Simulation summary

[SevenNet-0 (machine-learned potential)] Zr2TiCu (space group P4/mmm), +3% biaxial strain in the (100) plane: energy relative to the unstrained cell = 7.917 meV/atom, mean in-plane stress, positive in tension = 2.356 GPa
[vdW-DF-cx] HfTi2S6 (space group P-31m), -1.5% biaxial strain in the (0001) plane: energy relative to the unstrained cell = 5.189 meV/atom, mean in-plane stress, positive in tension = -2.763 GPa
[PET-OMat-S (machine-learned potential)] Pd (space group Fm-3m), -0.8% biaxial strain in the (110) plane: energy relative to the unstrained cell = 1.343 meV/atom, mean in-plane stress, positive in tension = -1.738 GPa
[PET-MAD-S 1.6 (machine-learned potential)] φ-AgIn2, -3% biaxial strain in the (001) plane: energy relative to the unstrained cell = 9.466 meV/atom, mean in-plane stress, positive in tension = -2.216 GPa
[MS2] wurtzite InN (space group P63mc), +1.8% shear strain between [1-100] and [11-20]: energy relative to the unstrained cell = 0.892 meV/atom, shear stress = 1.012 GPa
[r2SCAN+rVV10] RbScGeCl6 (space group P312), -0.75% biaxial strain in the (10-10) plane: energy relative to the unstrained cell = 0.157 meV/atom, mean in-plane stress, positive in tension = -0.113 GPa
[DFT-LDA] LiCaCoH6 (space group F-43m), -1% biaxial strain in the (110) plane: energy relative to the unstrained cell = 0.676 meV/atom, mean in-plane stress, positive in tension = -1.100 GPa
[MACE-MPA-0 (machine-learned potential)] α-Ti, -0.8% uniaxial strain along [1-100]: energy relative to the unstrained cell = 0.243 meV/atom, uniaxial stress, positive in tension = -0.557 GPa
[r²SCAN] CsCuC2 (space group P42/mmc), +0.75% uniaxial strain along [110]: energy relative to the unstrained cell = 0.024 meV/atom, uniaxial stress, positive in tension = 0.038 GPa
[DFT-LDA] Ge5SSeTe3 (space group Cm), -2% biaxial strain in the (001) plane: energy relative to the unstrained cell = 4.939 meV/atom, mean in-plane stress, positive in tension = -1.695 GPa
[SevenNet-l3i5 (machine-learned potential)] ZrPd2O6 (space group P-31m), -1% uniaxial strain along [1-100]: energy relative to the unstrained cell = 0.688 meV/atom, uniaxial stress, positive in tension = -1.843 GPa
[CHGNet 0.3.0 (machine-learned potential)] Sr4ZrPb3O12 (space group P-1), -0.8% biaxial strain in the (010) plane: energy relative to the unstrained cell = 0.893 meV/atom, mean in-plane stress, positive in tension = -1.208 GPa